formula, space group, functional, result
TaNb2W2, "Cmcm, orthorhombic", r2SCAN, E_form -0.05 eV atom⁻¹
Ti2CrRh, "Fm-3m, cubic", r2SCAN, density ρ 7.22 g/cm³; signed distance to the hull of all other phases (positive above) 89 meV per atom; cohesive energy of the solid 4.98 eV atom⁻¹; density of states at the Fermi energy 0.73 per eV per atom
Bi2Al2Te5, "P-3m1, trigonal", vdW-DF-cx, E_exf per unit area 22.7 meV/Å²
ZnNi2O4(110), "I41/a, tetragonal", r2SCAN, surface energy per unit area 1.21 J m-2